Calculated properties

[DFT-r2SCAN] YAgS2 (P2/m) (remark: doubtful): average electron effective mass = 0.81 mₑ
[r2SCAN+rVV10] BaSbAsO6 (P312, trigonal), (11-20) slab, 7.7 Å film: ionization potential = 7.17 eV
[DFT-r2SCAN] AlIn3As4 (P-43m): highest Γ-point phonon frequency of the simulation cell = 329.3 cm^-1
[DFT-PBEsol] Ca2In8Sn (Cmmm, orthorhombic), hafnium substitutional on calcium, 1 in 6: average DOS within approximately ±0.4 eV of the Fermi level = 0.488 states/eV per atom